Calculated properties

DFT-r2SCAN predicts that La₄MgSn₁₂ (space group No. 229) has a La 5d orbital occupancy per atom of 2.2, a centre of gravity of the occupied La 5d states with respect to the Fermi energy of -2.74 eV, a La 4f orbital occupancy per atom of 0.2, a centre of gravity of the occupied La 4f states with respect to the Fermi energy of -1.15 eV, a Sn 5s orbital occupancy per atom of 1.5 and a centre of gravity of the occupied Sn 5s states with respect to the Fermi energy of -7.16 eV.

r2SCAN+rVV10 gives GaSnSe2 (space group I4/mcm) a formation energy per atom of -0.5 eV per atom.

DFT-r2SCAN predicts that Ti₄NbCo₅ (space group No. 123) has an elastic constant C11 of 275 GPa, an elastic constant C12 of 104 GPa, an elastic constant C13 of 117 GPa, an elastic constant C33 of 268 GPa, an elastic constant C44 of 89.5 GPa and an elastic constant C66 of 86.3 GPa.

DFT-r2SCAN predicts that La₁₂Si₆Bi (space group No. 204) has a density of states at the Fermi level of 0.85 per eV per atom.

r2SCAN+rVV10 predicts that Ba₂AuTeSe₅ (space group No. 36) has a density of 6.38 g/cm^3.

DFT-r2SCAN predicts that Fe₄Co₈GaGe₃ (space group No. 166) has a Fe–Co nearest-neighbor distance of 2.43 Å, a Co–Ge nearest-neighbor distance of 2.44 Å and a Co–Ga nearest-neighbor distance of 2.47 Å.

DFT-r2SCAN gives Fe₄Rh (space group No. 87) an absorptive part of the interband relative permittivity at 0.5 eV of 39, an absorptive part of the interband relative permittivity at 0.75 eV of 37, an absorptive part of the interband relative permittivity at 1 eV of 36, an absorptive part of the interband relative permittivity at 1.25 eV of 29, an absorptive part of the interband relative permittivity at 1.5 eV of 25 and an absorptive part of the interband relative permittivity at 2 eV of 22.

r2SCAN+rVV10 gives AsP₃ (space group No. 160) a ΔE_hull of 79 meV/atom, a cohesive energy (E_coh) of 3.35 eV per atom and a density of 3.03 g/cm^3.

DFT-HSE06 predicts that FeCr2SeS3 (space group Cm) has a computed minimum direct energy gap of 1.82 eV.

r2SCAN+rVV10 predicts that C₁₀H₇F₃O₃ (space group No. 2) has a formation energy per atom of -0.6 eV per atom.

DFT-r2SCAN gives Tm₅In₃ (space group No. 193) an unscreened Drude ħω_p of 1.86 eV, a smallest principal value of unscreened ħω_p of 1.80 eV, an energy of the lowest plasmon mode of 12.84 eV, a localized surface plasmon resonance quality factor −ε1/ε2 at 633 nm of 0.11, a solar absorptance at zero transmittance of 45 % and a light transmittance τv of a 10 nm layer of 30 %.

DFT-r2SCAN predicts that SrAu2SnGe (space group P4/nmm) has a CIE 1976 lightness of 73, a color coordinate a* of 0.00, a CIE 1976 b* coordinate of -3 and a chroma C* of 3.

DFT-r2SCAN gives LaYPd5Ga2 (space group P4/mmm) an absorption cross section per unit volume of a small sphere in water from 400 to 700 nm of 20 μm²/μm³ and an absorption cross section per unit volume of a small sphere in water from 700 to 1350 nm of 6.2 μm²/μm³.

DFT-r2SCAN gives MgCuAuIn (space group No. 216) an absorptive part of the interband relative permittivity at 0.5 eV of 41, an absorptive part of the interband relative permittivity at 0.75 eV of 22, an absorptive part of the interband relative permittivity at 1 eV of 11, an absorptive part of the interband relative permittivity at 1.25 eV of 9.5, an absorptive part of the interband relative permittivity at 1.5 eV of 20 and an absorptive part of the interband relative permittivity at 2 eV of 31.

DFT-r2SCAN gives cesium strontium iodide (space group No. 63) a r2SCAN band gap before spin-orbit correction of 4.24 eV.

DFT-r2SCAN predicts that TiIrPtZn (space group I-4m2) has a reflectance at 450 nm of 54 %, a reflectance at 550 nm of 53 %, a reflectance at 633 nm of 53 % and a reflectance at 650 nm of 53 %.